Simulation summary

r²SCAN gives Ta4ReWMnFe (Pmm2) a magnetic moment of 0.12 μ_B/atom.